Calculated properties

Within HSE06 hybrid DFT, C on O's site next to Cl on O's site in monoclinic ZrO2 [P21/c] (charge 0, spin 1/2, on the O site with 4 Zr at a mean 2.21 Å and the O site with 3 Zr at a mean 2.09 Å, about C1 symmetry, nucleus: Zr with 6 O at 2.03 to 2.22 Å and 1 Cl at 2.44 Å, 4.71 Å from the atom with the most spin) (remark: this charge is never the stable one; the isotropic part is numerically unsure by about 3 MHz; the isotropic part lacks core polarization) is found to have a ⁹¹Zr hyperfine interaction tensor eigenvalue closest to zero of -11.0 MHz, an intermediate-magnitude principal value of the ⁹¹Zr hyperfine tensor of -11.4 MHz and a ⁹¹Zr principal hyperfine coupling constant of largest magnitude of -18.4 MHz.